According to HISS + one-dimensional multiphonon theory with HSE06 coupling, vanadium (V, which isn't a vacancy) on Ti's site in anatase TiO2 in I41/amd (net spin 1 μB at charge +2 and 0 μB at charge +1) (remark: the same atoms are lower as another defect; the host also self-traps holes; such values missed their lab check badly, and real capture can be far faster) has a direct multiphonon capture cross-section at 300 K (hole capture at charge +1) of 1.6e-15 cm².

According to DD-r2SCAN + one-dimensional multiphonon theory with HSE06 coupling, a C monovacancy (VC) in 3C-SiC (net spin moment: 0 μB for charge +2, 1 μB for charge +1) (remark: from an extrapolated curve; other routes probably dominate; such values missed their lab check badly, and real capture can be far faster) has a direct multiphonon capture cross-section at 300 K (electron capture at charge +2) of 1.3e-18 cm².